According to harmonic transition-state theory on RPBE//rev-vdW-DF2, Al(C₂H₅)₃* ⟶ Al(C₂H₅)₂* + C₂H₅* on Al/Sc-terminated Al₃Sc(111) with an I areal density of 5.2 atoms per nm² (1.16 nm² surface supercell) (remark: the saddle has no imaginary mode on a rigid slab; may be too fast, as any rise to the separated fragments isn't counted; the reactant is unbound in this method, so this means little) has a log10 kf(200 °C) in s⁻¹ of 4.6, a log10 kf(300 °C) in s⁻¹ of 5.8 and a log10 kf(400 °C) in s⁻¹ of 6.7.

According to harmonic transition-state theory on RPBE//rev-vdW-DF2, cyclo[CCHCH₂CH₂CHCHCH₂CH]* + O* → cyclo[CCH₂CH₂CHCCHCH₂CH]* + OH* on Pt(111) has a log10 of the forward rate constant in site⁻¹ s⁻¹ at 200 °C and unit coverages of -0.2, a log10 of the forward rate constant in site⁻¹ s⁻¹ at 300 °C and unit coverages of 2.1, a log10 of the forward rate constant in site⁻¹ s⁻¹ at 400 °C and unit coverages of 3.8 and a log10 of the reverse rate coefficient in s⁻¹ per surface site at 300 °C, for unit coverages of the reacting species of 0.0.

According to harmonic transition-state theory on r²SCAN+rVV10//rev-vdW-DF2, Al(CH₃)₂ClF* dissociation into Al(CH₃)ClF* and CH₃* on the Al/Ru-terminated RuAl(110) surface (remark: the same calculation in rev-vdW-DF2 missed its lab check on barriers; an adsorbate has partly split; the barrier may be too low, as DFT didn't follow the whole path; the slab's lower magnetic state isn't used) has a log10 kf(200 °C) in s⁻¹ of 10.7, a log10 kf(300 °C) in s⁻¹ of 11.1 and a log10 kf(400 °C) in s⁻¹ of 11.4.

At the harmonic transition-state theory on RPBE//rev-vdW-DF2 level, the elementary step CoH(PF₃)₄* → Co(PF₃)₄* + H* on the Si-terminated (111) surface of CoSi₂ at a preadsorbed Si coverage of 16.1 nm⁻² (1.49 nm² surface supercell) (remark: no saddle, and the path may rise further; may be too fast, as any rise to the separated fragments isn't counted; the reactant is unbound in this method, so this means little) shows a log10 kf(200 °C) in s⁻¹ of 7.9, a log10 kf(300 °C) in s⁻¹ of 8.8 and a log10 kf(400 °C) in s⁻¹ of 9.5.

According to harmonic transition-state theory on rev-vdW-DF2, the reaction Rh(C2H4)2(acac)* + H* → Rh(C2H4)2* + Hacac* on Rh(100) (Hacac: acetylacetone (enol), acac: acetylacetonate) (remark: this method missed its lab check on barriers; the saddle is only one stage's, and another may be higher; DFT didn't follow the whole path) has a log10 of the forward rate constant in site⁻¹ s⁻¹ at 200 °C and unit coverages of 0.0, a log10 of the forward rate constant in site⁻¹ s⁻¹ at 300 °C and unit coverages of 2.5, a log10 of the forward rate constant in site⁻¹ s⁻¹ at 400 °C and unit coverages of 4.2 and a log10 of the reverse rate coefficient in s⁻¹ per surface site at 300 °C, for unit coverages of the reacting species of -4.1.

At the harmonic transition-state theory on optB88-vdW//rev-vdW-DF2 level, the reaction CHCHCCHCCH* → CHCHCCHCC* + H* on Ir(100) (remark: the same calculation in rev-vdW-DF2 missed its lab check on barriers) shows a log10 kf(200 °C) in s⁻¹ of 3.9, a log10 kf(300 °C) in s⁻¹ of 5.5, a log10 kf(400 °C) in s⁻¹ of 6.7 and a log10 of the reverse rate coefficient in s⁻¹ per surface site at 300 °C, for unit coverages of the reacting species of 6.4.

At the harmonic transition-state theory on rev-vdW-DF2 level, Ta(NH₂)(HI)I₄* dissociation into Ta(NH₂)I₄* + HI* on the nitrogen-terminated (101̄1) surface of ε-TaN (remark: this method missed its lab check on barriers; further bonds break past the saddle) shows a log10 kf(200 °C) in s⁻¹ of 10.1, a log10 kf(300 °C) in s⁻¹ of 10.6, a log10 kf(400 °C) in s⁻¹ of 10.9 and a log10 of the reverse rate coefficient in s⁻¹ per surface site at 300 °C, for unit coverages of the reacting species of -19.7.

According to harmonic transition-state theory on optB88-vdW//rev-vdW-DF2, the reaction Ti(CH3)Cl3* → Ti(CH2)Cl3* + H* on Al-terminated γ-TiAl(110) precovered with 8.8 Cl per nm² (1.37 nm² surface supercell) (remark: the same calculation in rev-vdW-DF2 missed its lab check on clean surfaces' barriers; the surface itself rearranges; the layer rearranges into a lower form than its reference; an adsorbed state may be short-lived; the layer has a lower arrangement that the search missed; counts from the reactant's rearranged layer; the search may have missed a lower arrangement of the layer; may include a further rebuilding of the surface; the layer is metastable; may be too fast, as any rise to the separated fragments isn't counted) has a log10 kf(200 °C) in s⁻¹ of -1.0, a log10 kf(300 °C) in s⁻¹ of 1.2 and a log10 kf(400 °C) in s⁻¹ of 2.8.

According to harmonic transition-state theory on optB88-vdW//rev-vdW-DF2, SiBr₃N(CH₃)₂* → SiBr₂N(CH₃)₂* + Br* on Si-terminated HfSi(210) (b < c < a) (remark: the same calculation in rev-vdW-DF2 missed its lab check on barriers; the saddle is mainly another motion than the bond's breaking) has a log10 kf(200 °C) in s⁻¹ of 9.5, a log10 kf(300 °C) in s⁻¹ of 9.8, a log10 kf(400 °C) in s⁻¹ of 10.1 and a base-10 logarithm of the reactive sticking coefficient at 300 °C of 0.0.

According to harmonic transition-state theory on r²SCAN+rVV10//rev-vdW-DF2, the reaction Al(N(CH3)2)2* + ZrI4* → Al(N(CH3)2)2I* + ZrI3* on Al-terminated D023-ZrAl3(110) (remark: the same calculation in rev-vdW-DF2 missed its lab check on barriers) has a log10 of the forward rate constant in site⁻¹ s⁻¹ at 200 °C and unit coverages of 6.3, a log10 of the forward rate constant in site⁻¹ s⁻¹ at 300 °C and unit coverages of 7.4, a log10 of the forward rate constant in site⁻¹ s⁻¹ at 400 °C and unit coverages of 8.1 and a log10 of the reverse rate coefficient in s⁻¹ per surface site at 300 °C, for unit coverages of the reacting species of 9.1.

According to harmonic transition-state theory on r²SCAN+rVV10//rev-vdW-DF2, I transfer from adsorbed SiIOCH(CH₃)₂ to the Si/Ti-terminated C54-TiSi₂(131) surface (unit cell with a < b < c) to give SiOCH(CH₃)₂* and I* (remark: the same calculation in rev-vdW-DF2 missed its lab check on barriers) has a log10 kf(200 °C) in s⁻¹ of 11.5, a log10 kf(300 °C) in s⁻¹ of 11.7, a log10 kf(400 °C) in s⁻¹ of 11.8 and a log10 of the reverse rate coefficient in s⁻¹ per surface site at 300 °C, for unit coverages of the reacting species of 9.1.

At the harmonic transition-state theory on RPBE//rev-vdW-DF2 level, CH₃I(a) → CH₃(a) + I(a) on the Si-terminated (110) face of Mo₅Si₃ shows a log10 kf(200 °C) in s⁻¹ of 5.4, a log10 kf(300 °C) in s⁻¹ of 6.7, a log10 kf(400 °C) in s⁻¹ of 7.7, a log10 of the reverse rate coefficient in s⁻¹ per surface site at 300 °C, for unit coverages of the reacting species of -5.3 and a base-10 logarithm of the reactive sticking coefficient at 300 °C of -8.1.